DFT results

HSE06+D3(BJ) predicts that Nb3VSe10 (Pm) has a calculated smallest direct gap of 0.377 eV.